Simulation summary

According to HSE06@PBE, rhombohedral InBN₂ (R3m, #160) has a calculated band gap of 1.90 eV.

At the GGA-PBE level, tetragonal ordered Cd₀.₅Hg₀.₅Se (P-4m2, #115) shows a calculated band gap of 0.00 eV.